First-principles data

Q: What does DFT (r2SCAN) give for Sc2Co17C2 in C2/m?
A: The states at the Fermi level is 0.86 per eV per atom.

Task: estimate the DFT (r2SCAN) result for SrY₄Ag₅ in P4/mmm.
Answer: shear modulus 25.7 GPa, Young's modulus 67.5 GPa, Poisson ratio 0.31, density 6.57 g/cm³, hydrostatic bulk modulus 60.8 GPa and universal anisotropy index 0.09

Q: What does hybrid DFT (HSE06) give for AlThI in P-3m1?
A: The theoretical band gap with spin-orbit coupling is 0.00 eV.

Q: What does DFT (r2SCAN) give for CaCuZn₂ in R3m?
A: The states at the Fermi level is 0.43 per eV per atom.

Q: What does DFT (r2SCAN) give for HfTi₂NiPd₃As₄ in Pm?
A: The mean Bader charge (Hf) is 1.75 e, the mean Bader charge (Ti) is 1.46 e, the mean Bader charge (Ni) is -0.10 e, the mean Bader charge (Pd) is -0.49 e and the mean Bader charge (As) is -0.78 e.

Q: What does DFT (r2SCAN) give for Ag₂GaAl₂ in P3̄m1?
A: The formation energy is 0.0 eV/atom.

Task: estimate the DFT (r2SCAN) result for Nb₂SiC in P6₃/mmc.
Answer: shear modulus 117 GPa, Young's modulus 298 GPa, Poisson ratio 0.27, density 6.74 g/cm³, hydrostatic bulk modulus 215 GPa and universal anisotropy index 0.95

As measured, Zn3In2O6 (lamellar, wurtzite-type ZnO slabs interspersed with InO3 lamella, R-3m) has a band gap of 2.6 eV.
Task: estimate the hybrid DFT (HSE06) result for Zn₃In₂O₆ in P1.
Answer: theoretical least direct gap 2.43 eV and theoretical band gap with spin-orbit coupling 2.40 eV

Task: estimate the DFT (r2SCAN) result for SrMg₃Ir in P4/nmm.
Answer: interband ε2 (0.5 eV) 8.1, interband ε2 (0.75 eV) 8.8, interband ε2 (1 eV) 7.7, interband ε2 (1.25 eV) 5.6, interband ε2 (1.5 eV) 5.1 and interband ε2 (2 eV) 13

Q: What does DFT (r2SCAN) give for Ti₂VAg in P4/mmm?
A: The resistivity times mean free path along worst axis is 13.8 ×10⁻¹⁶ Ω m² and the spin polarisation of current is 26 %.

Task: estimate the r2SCAN+rVV10 result for AgAl₅Te₈ in F4̄3m.
Answer: distance to the next valence band 0.04 eV

Q: What does r2SCAN+U give for TlHg2UF6 in Fm-3m?
A: The other spins edge below the valence band top is 0.07 eV and the other spins edge above the conduction band bottom is 0.07 eV.